First-principles data

Crystal  Case  Method  Remark  Result
bare Cu(111) vs. methylated amorphous SiO$_{2}$ standing in for SiOCH, σ(Si-CH$_{3}$) = 2.8 nm⁻², σ(OH) = 1.4 nm⁻²  initial uptake of dimethylbis(methylcyclopentadienyl)hafnium with no inhibitor, gas-phase precursor at a pressure of 10 Pa  transition-state theory on optB88-vdW//r²SCAN+rVV10 (no better than guessing on published processes)  r2SCAN+rVV10 missed its lab check on sticking probabilities; first steps on ideal surfaces, not a film's selectivity; one patch of a glass that a learned potential made; the limits are for a further step that takes 1 s or no time; the slab may have a lower form; this approach missed its lab check on selectivity; uptake on Cu(111) may be too high  lower bound on log10 of the ratio of uptake rates, Cu(111) to SiOCH, at 150 °C -8.8; lower bound on log10 of the ratio of uptake rates, Cu(111) to SiOCH, at 250 °C -7.0; lower bound on log10 of the ratio of uptake rates, Cu(111) to SiOCH, at 350 °C -5.5; upper estimate of log10 of the uptake rate on Cu(111) relative to SiOCH at 150 °C -5.3; upper estimate of log10 of the uptake rate on Cu(111) relative to SiOCH at 250 °C -4.5; upper estimate of log10 of the uptake rate on Cu(111) relative to SiOCH at 350 °C -3.8
a-WO$_{3}$ surface (4.1 OH nm⁻²) representing the native oxide of tungsten  reaction Mo(MeCp)(CO)2(NO) → Mo(MeCp)(CO)(NO)* + CO (Mo(MeCp)(CO)2(NO) = dicarbonyl(methylcyclopentadienyl)(nitrosyl)molybdenum), surface cell area 1.46 nm²  optB88-vdW//r²SCAN+rVV10  not checked against measurements; one patch of a glass that a learned potential made  final-state energy with products adsorbed, relative to reactants at infinite separation -0.10 eV; reaction energy from the separated reactants to the separated products 0.11 eV; E$_{des}$ of the gaseous product 0.21 eV
bare NiAl(110) slab  reaction [C4H9S]* + Ru(EtCp)2 → EtCp* + [C4H9S]Ru(EtCp) (Ru(EtCp)2 = bis(ethylcyclopentadienyl)ruthenium) at a full inhibitor layer of butanethiol (bound by BuSH → C4H9S* + ½ H2; 6.5 per nm²), less one molecule per cell,, 0.92 nm² surface unit cell, gas-phase pressure of 10 Pa  transition-state theory on optB88-vdW//r²SCAN+rVV10  not checked against measurements; a lower path may exist; an inhibitor lifts off the surface, over an unknown barrier; from a constrained structure, not a true saddle; the reference layer relaxed to a lower form; with estimated vibrations  log10 of the surface reaction rate constant relative to the adsorbed state, k in s⁻¹, T = 250 °C -45.2
bare Rh(111) slab  reaction MoO2Cl2 → MoOCl2* + O* at a full inhibitor layer of butanethiol (bound by BuSH → C4H9S* + ½ H2; 7.0 per nm²), 0.99 nm² surface unit cell, gas-phase pressure of 10 Pa  transition-state theory on r²SCAN+rVV10  not checked against measurements; an inhibitor lifts off the surface, over an unknown barrier; from a constrained structure, not a true saddle; includes a rearrangement of the surface; r2SCAN+rVV10's magnetism here may be an artefact; the inhibitors move aside, over an unknown barrier; with estimated vibrations  log10 of the pre-exponential factor for the reaction from the adsorbed state in s⁻¹ at 400 °C 12.6; log10 of the surface reaction rate constant relative to the adsorbed state, k in s⁻¹, T = 400 °C -26.5
OH-terminated amorphous HfO$_{2}$ (6.7 OH nm⁻²)  reaction [C4H9S]* + Y(MeCp)3 → MeCp* + [C4H9S]Y(MeCp)2 (Y(MeCp)3 = tris(methylcyclopentadienyl)yttrium) at a full inhibitor layer of butanethiol (bound by BuSH + OH* → C4H9S* + H2O; 3.3 per nm²), less one molecule per cell,, 1.19 nm² surface unit cell, gas-phase pressure of 10 Pa  transition-state theory on rev-vdW-DF2//r²SCAN+rVV10  not checked against measurements; from a constrained structure, not a true saddle; one patch of a glass that a learned potential made; the constraint may raise the top; the products lie above the transition state; with estimated vibrations  log10 of the surface reaction rate constant relative to the adsorbed state, k in s⁻¹, T = 250 °C -9.7
bare TiN(100) slab  reaction RuCpEt(CO)2 → Ru(C5H5)(CO)2* + Et* (RuCpEt(CO)2 = dicarbonyl(cyclopentadienyl)(ethyl)ruthenium) at a full inhibitor layer of acetylacetone (enol) (bound by Hacac → C5H7O2* + ½ H2; 3.4 per nm²), less one molecule per cell,, 1.78 nm² surface unit cell, gas-phase pressure of 10 Pa  transition-state theory on r²SCAN+rVV10  not checked against measurements; its electronic state is in doubt; with estimated vibrations  E$_{a}$(from adsorbed state, 250 °C) in the Arrhenius rate law 0.86 eV; log10 of the pre-exponential factor for the reaction from the adsorbed state in s⁻¹ at 250 °C 13.7; log10 of the surface reaction rate constant relative to the adsorbed state, k in s⁻¹, T = 250 °C 5.4; log k$_{b}$ (base 10, backward reaction, s⁻¹) at 250 °C -0.4; log10 of the forward turnover frequency in s⁻¹ at 250 °C, neglecting the reverse reaction -4.6
H-Ge(100) (2×1, singly terminated dimer atoms) relative to a-SiO$_{2}$ at a surface OH coverage of 4.1 nm⁻²  initial uptake of PCl3 with no inhibitor, gas-phase precursor at a pressure of 10 Pa  transition-state theory on r²SCAN+rVV10 (no better than guessing on published processes)  this method missed its lab check on sticking probabilities; first steps on ideal surfaces, not a film's selectivity; one patch of a glass that a learned potential made; the limits are for a further step that takes 1 s or no time; the slab has a lower form; this approach missed its lab check on selectivity; uptake on H-terminated Ge is rough  lower bound on log10 of the uptake rate on hydrogen-terminated germanium relative to SiO$_{2}$ at 400 °C -3.7; lower bound on log10 of the uptake rate on hydrogen-terminated germanium relative to SiO$_{2}$ at 500 °C -4.9; lower bound on log10 of the uptake rate on hydrogen-terminated germanium relative to SiO$_{2}$ at 600 °C -5.8
β-Si3N4(0001) with 6.0 OH and 6.0 NH per nm², carrying the product of O-H* + Mo(NtBu)2(NMe2)2 → O-Mo(NtBu)2(NMe2)* + HNMe2  reaction Mo(NtBu)2(NMe2)* + H2 → MoH(NtBu)2* + HNMe2, surface cell area 1.50 nm²  rev-vdW-DF2//r²SCAN+rVV10  not checked against measurements; the adsorbed and transition states count from slightly different forms of the surface; the precursor's own reaction is doubtful; the reference surface relaxed to a lower form; the slab has a lower form  E$_{a}$ from the adsorbed state 1.51 eV
amorphous Al2O3 with 7.2 OH per nm²  reaction [C5H7O2]* + WCl5 → Cl* + [C5H7O2]WCl4* at a full inhibitor layer of acetylacetone (enol) (bound by Hacac + OH* → C5H7O2* + H2O; 3.6 per nm²), less one molecule per cell,, 1.11 nm² cell, gas at 10 Pa  transition-state theory on r²SCAN+rVV10  not checked against measurements; a surface atom is drawn up, over an unknown barrier; from a constrained structure, not a true saddle; includes a rearrangement of the surface; one patch of a glass that a learned potential made; the product can fall back, so it assumes a further step that takes 1 s; the slab has a lower form; with estimated vibrations  log10 of the site-normalised net rate (s⁻¹) at 250 °C, parallel reactions not considered -0.4; log10 of the site-normalised net rate (s⁻¹) at 400 °C, parallel reactions not considered -3.5; log10 of the site-normalised net rate (s⁻¹) at 550 °C, parallel reactions not considered -5.4
hydroxylated rutile SnO$_{2}$(110), with 4.7 terminal OH and 4.7 bridging OH per nm²  reaction O-H* + MoOCl4 → O-MoOCl3* + HCl, 1.29 nm² surface unit cell, gas-phase pressure of 10 Pa  transition-state theory on HSE06-D3(BJ)//r²SCAN+rVV10  not checked against measurements; a lower, reacted state exists; other bonds change too; sensitive to the slab's thickness  Arrhenius activation energy for product desorption into the gas phase at 250 °C 0.43 eV; 250 °C desorption rate constant of the gaseous product, as log10(k/s⁻¹) 10.5
bare Cu(111) slab  reaction HfCl4 → HfCl3* + Cl* at a full inhibitor layer of pinacolborane (bound by HBpin → BC6H12O2* + ½ H2; 2.7 per nm²), less one molecule per cell,, 1.48 nm² surface unit cell, gas-phase pressure of 10 Pa  transition-state theory on rev-vdW-DF2//r²SCAN+rVV10  not checked against measurements; an unconfirmed saddle; the inhibitors move aside, over an unknown barrier; the product can fall back, so it assumes a further step that takes 1 s; with estimated vibrations  log10 of the site-normalised net rate (s⁻¹) at 150 °C, parallel reactions not considered 3.2; log10 of the site-normalised net rate (s⁻¹) at 250 °C, parallel reactions not considered 0.4; log10 of the site-normalised net rate (s⁻¹) at 350 °C, parallel reactions not considered -1.6
bare Mo(110)  reaction InCp → In* + C5H5* (InCp = (cyclopentadienyl)indium) at a full inhibitor layer of aniline (bound by aniline → C6H6N* + ½ H2; 2.6 per nm²), less one molecule per cell,, 1.54 nm² cell  r²SCAN+rVV10  -  shortest of the 5 reacting In–C distances at the transition state 2.72 angstrom; reacting In-C distance at the transition state, longest of 5 4.76 angstrom; reacting In-Mo distance at the transition state 2.71 angstrom; reacting C-Mo distance at the transition state 2.37 angstrom